DFT results

FrYS₂ (space group R3̄m) by HISS → bulk modulus 47 GPa
PtNi₅Sn₂ (space group I4/mmm), In substitutional on Sn, 1 of 8 replaced by GGA-PBEsol → substitution energy 0.5 eV